transition-state theory on rev-vdW-DF2//r2SCAN+rVV10 predicts that the reaction C3H9Si* + H2 → C3H10Si + H* at a full inhibitor layer of (diethylamino)trimethylsilane (bound by SiMe3(NEt2) + H* → SiC3H9* + C4H11N; 0.7 per nm²) on methylated a-SiO2 slab modeling SiOCH, bearing 2.8 Si-CH3 groups and 1.4 OH groups per nm² (lateral cell area 1.45 nm², under 10 Pa of gas) (remark: r2SCAN+rVV10 missed its lab check on layers' densities and losses; one patch of a glass that a learned potential made; the slab may have a lower form) has an Arrhenius activation energy of the surface reaction starting from the adsorbed state at 250 °C of 2.54 eV, a log10 of the first-order rate constant for reaction of the adsorbed species, in s⁻¹, at 250 °C of -14.0, a base-10 logarithm of the reverse rate coefficient in s⁻¹ at 250 °C of -2.6, an activation energy from the local Arrhenius slope for gaseous product desorption at 250 °C of 0.34 eV, a log10 k in s⁻¹ for the product desorption step at 250 °C of 12.5 and a log10 of the fraction of impinging molecules that react at 250 °C of -26.9.
transition-state theory on r2SCAN+rVV10 predicts that the reaction Hf(MeCp)2Me(OMe) → C14H19HfO* + H* (by C-H scission; Hf(MeCp)2Me(OMe) = methoxo(methyl)bis(methylcyclopentadienyl)hafnium) at a full inhibitor layer of ethanol (bound by EtOH → C2H5O* + ½ H2; 5.7 per nm²), less one molecule per cell, on bare Ru(0001) (1.57 nm² cell, gas at 10 Pa) (remark: not checked against measurements; an unconfirmed saddle; the inhibitors move aside, over an unknown barrier; with estimated vibrations) has an Arrhenius activation energy of the surface reaction starting from the adsorbed state at 250 °C of 0.53 eV, a log10 of the frequency factor for reaction of the adsorbed molecule in s⁻¹ at 250 °C of 10.5, a log10 of the first-order rate constant for reaction of the adsorbed species, in s⁻¹, at 250 °C of 5.4, a base-10 logarithm of the reverse rate coefficient in s⁻¹ at 250 °C of 8.7 and a log10 of the fraction of impinging molecules that react at 250 °C of -7.7.
transition-state theory on r2SCAN+rVV10 predicts that the reaction HfCl4 → HfCl3* + Cl* at a full inhibitor layer of 1,3-diisopropylimidazol-2-ylidene (bound by IiPr → C9H15N2* + ½ H2; 1.3 per nm²) on W(110) (clean surface) (lateral cell area 1.48 nm², under 10 Pa of gas) (remark: not checked against measurements; with estimated vibrations) has an Arrhenius activation energy of the surface reaction starting from the adsorbed state at 250 °C of 0.07 eV, a log10 of the frequency factor for reaction of the adsorbed molecule in s⁻¹ at 250 °C of 13.1, a log10 of the first-order rate constant for reaction of the adsorbed species, in s⁻¹, at 250 °C of 12.4, a base-10 logarithm of the reverse rate coefficient in s⁻¹ at 250 °C of 10.1 and a log10(r_fwd / s⁻¹) per site at 250 °C, reverse reaction neglected of 4.1.
transition-state theory on r2SCAN+rVV10 gives the reaction N-H* + HfCl4 → N-HfCl3* + HCl at a full inhibitor layer of CF3COOH (bound by CF3COOH + NH2* → C2O2F3* + NH3; 3.4 per nm²) on amorphous Si3N4 film surface with NH2 and NH site densities of 4.3 and 4.3 nm⁻², respectively (lateral cell area 1.16 nm², under 10 Pa of gas) (remark: not checked against measurements; from a constrained structure, not a true saddle; its edge-sharing tetrahedra may be unusually reactive; one patch of a glass that a learned potential made; the slab has a lower form; with estimated vibrations) an Arrhenius activation energy of the surface reaction starting from the adsorbed state at 250 °C of 1.36 eV, a log10 of the frequency factor for reaction of the adsorbed molecule in s⁻¹ at 250 °C of 13.1, a log10 of the first-order rate constant for reaction of the adsorbed species, in s⁻¹, at 250 °C of 0.0, a base-10 logarithm of the reverse rate coefficient in s⁻¹ at 250 °C of 11.5 and a log10 of the fraction of impinging molecules that react at 250 °C of -8.3.
transition-state theory on ωB97M-V//r2SCAN+rVV10 predicts that the reaction O-H* + Mo(NtBu)2(NMe2)2 → O-Mo(NtBu)2(NMe2)* + HNMe2 (Mo(NtBu)2(NMe2)2 = bis(tert-butylimido)bis(dimethylamido)molybdenum) at a full inhibitor layer of acetylacetone (enol) (bound by Hacac + OH* → C5H7O2* + H2O; 3.6 per nm²), less one molecule per cell, on amorphous Al2O3 surface with an OH density of 7.2 nm⁻² (lateral cell area 1.11 nm², under 10 Pa of gas) (remark: not checked against measurements; a lower path may exist; crowded by its periodic images; one patch of a glass that a learned potential made; the slab has a lower form; with estimated vibrations) has an Arrhenius activation energy of the surface reaction starting from the adsorbed state at 250 °C of 1.98 eV and a log10 of the first-order rate constant for reaction of the adsorbed species, in s⁻¹, at 250 °C of -10.7.
transition-state theory on optB88-vdW//r2SCAN+rVV10 gives the reaction O-H* + HfCl4 → O-HfCl3* + HCl at a full inhibitor layer of bis(dimethylamino)dimethylsilane (bound by SiMe2(NMe2)2 + H* → SiC4H12N* + C2H7N; 2.3 per nm²), less one molecule per cell, on hydroxylated monoclinic ZrO2(-111), with 4.5 bridging OH per nm² (1.33 nm² cell, gas at 10 Pa) (remark: not checked against measurements; with estimated vibrations) an Arrhenius activation energy of the surface reaction starting from the adsorbed state at 250 °C of 1.03 eV, a log10 of the first-order rate constant for reaction of the adsorbed species, in s⁻¹, at 250 °C of 3.2, a base-10 logarithm of the reverse rate coefficient in s⁻¹ at 250 °C of 7.7, an activation energy from the local Arrhenius slope for gaseous product desorption at 250 °C of 0.32 eV, a log10 k in s⁻¹ for the product desorption step at 250 °C of 12.2 and a log10 of the fraction of impinging molecules that react at 250 °C of 0.0.
transition-state theory on optB88-vdW//r2SCAN+rVV10 predicts that the reaction [C2H3O2]* + Hf(NMe2)4 → NMe2* + [C2H3O2]Hf(NMe2)3* (Hf(NMe2)4 = tetrakis(dimethylamido)hafnium) at a full inhibitor layer of acetic acid (bound by AcOH + OH* → C2H3O2* + H2O; 4.1 per nm²) on amorphous TiO2 surface with an OH density of 4.1 nm⁻² (lateral cell area 1.46 nm², under 10 Pa of gas) (remark: not checked against measurements; a higher saddle may lie on the way; an unconfirmed saddle; one patch of a glass that a learned potential made; with estimated vibrations) has an Arrhenius activation energy of the surface reaction starting from the adsorbed state at 250 °C of 0.73 eV, a log10 of the first-order rate constant for reaction of the adsorbed species, in s⁻¹, at 250 °C of 6.1 and a log10(r_fwd / s⁻¹) per site at 250 °C, reverse reaction neglected of -1.1.
transition-state theory on ωB97M-V//r2SCAN+rVV10 gives the reaction butanal → C4H7O* + H* (as an enolate) on amorphous HfO2 surface with an OH density of 6.7 nm⁻² (lateral cell area 1.19 nm², under 10 Pa of gas) (remark: r2SCAN+rVV10 missed its lab check on sticking probabilities; one patch of a glass that a learned potential made) an Arrhenius activation energy of the surface reaction starting from the adsorbed state at 250 °C of 1.08 eV, a log10 of the first-order rate constant for reaction of the adsorbed species, in s⁻¹, at 250 °C of 2.1, a base-10 logarithm of the reverse rate coefficient in s⁻¹ at 250 °C of 5.8 and a log10(r_fwd / s⁻¹) per site at 250 °C, reverse reaction neglected of 0.0.
transition-state theory on rev-vdW-DF2//r2SCAN+rVV10 gives the reaction MoO2Cl2 → MoO2Cl* + Cl* at a full inhibitor layer of trimethoxy(propyl)silane (bound by Si(nPr)(OMe)3 → SiC5H13O2* + CH2O* + ½ H2; 2.0 per nm²), less one molecule per cell, on Mo(110) (clean surface) (lateral cell area 1.54 nm², under 10 Pa of gas) (remark: not checked against measurements; an unconfirmed saddle; with estimated vibrations) an Arrhenius activation energy of the surface reaction starting from the adsorbed state at 400 °C of 0.29 eV, a log10 of the first-order rate constant for reaction of the adsorbed species, in s⁻¹, at 400 °C of 11.1, a base-10 logarithm of the reverse rate coefficient in s⁻¹ at 400 °C of 9.6 and a log10(r_fwd / s⁻¹) per site at 400 °C, reverse reaction neglected of 4.2.